monoclinic Zn4S3Te [Cm, No. 8] by DFT-PBEsol -> median photon energy of the optical transitions 5.417 eV
zinc-blende GaN [F-43m] by DFT (r2SCAN) -> median photon energy of the optical transitions 8.102 eV
monoclinic Sn4SeS3 [Cm, No. 8] by r2SCAN+rVV10 -> median photon energy of the optical transitions 3.065 eV, formation energy referenced to the Cmcm phases of SnSe and SnS 1.065 meV/atom
FeSi-type OsSi [P2_13, No. 198] by hybrid DFT (HSE06) -> median photon energy of the optical transitions 5.007 eV
Ga2Al3P5 [Cm] by DFT (r2SCAN) -> median photon energy of the optical transitions 5.109 eV
orthorhombic BaO2 [Pnma, No. 62] by hybrid DFT (HSE06) -> median photon energy of the optical transitions 10.95 eV
BaAlSiH [P3m1] by SCAN -> median photon energy of the optical transitions 3.119 eV
monoclinic Cd2TaNbO7 [Cm, No. 8] by HSE06+BSE -> median photon energy of the optical transitions 7.607 eV
Ga2AlAsSb2 [P1] by hybrid DFT (HSE06) -> median photon energy of the optical transitions 4.118 eV
monoclinic IrP2 [P2_1/c, No. 14] by DFT (r2SCAN) -> median photon energy of the optical transitions 4.497 eV
orthorhombic LaBiO2IBr [Imm2, No. 44] by rev-vdW-DF2 -> median photon energy of the optical transitions 5.380 eV, formation energy referenced to the P4mm phases of LaBiO2I2 and LaBiO2Br2 9.652 meV/atom
cubic BeHg3S4 [P-43m, No. 215] by DFT-PBEsol -> median photon energy of the optical transitions 3.900 eV
InGaTe3 [Cmc21] by HSE06+D3(BJ) -> median photon energy of the optical transitions 3.960 eV
Bi5Sb3O14 [P-1] by DFT (r2SCAN) -> median photon energy of the optical transitions 6.370 eV
As2SSe2 [C2/m] by rev-vdW-DF2 -> median photon energy of the optical transitions 2.141 eV
monoclinic Sn4Hg2S3Te3 [Pm, No. 6] by hybrid DFT (HSE06) -> median photon energy of the optical transitions 2.926 eV